Calculated properties

Q: What does r2SCAN meta-GGA give for a substitutionally disordered alloy of Cd0.636Zn0.364S (space group F-43m)?
A: The ΔHf is -0.86 eV per atom.

Task: estimate the r2SCAN meta-GGA result for the (110) surface plane of monoclinic bismuth dioxide (BiO2) (space group C2/c) (top layer half a plane of Bi, then O).
Answer: ESS − EV (filled surface states) 0.63 eV and mean tensile surface stress (τ11 + τ22)/2 0.4 N/m

Task: estimate the r2SCAN with HSE06 band edges result for the N_O defect in monoclinic MgCdO2 (space group Cm) (position 2a, x/a = 0.31, y/b = 0, z/c = 0.46).
Answer: unpaired-electron count n_unp at a net charge of +1 2, unpaired-electron count n_unp at a net charge of 0 1 and unpaired-electron count n_unp at a net charge of -1 0.00

Q: What does HSE06 hybrid DFT give for the V_C defect in monoclinic calcium tartrate (C4H4CaO6) (space group C2/c) (on the 8f position with (x, y, z) = (0.17, 0.19, 0.78))?
A: The (+2/0) defect level above the top of the valence band is 1.43 eV and the (+2/0) defect level below the bottom of the conduction band is 4.88 eV.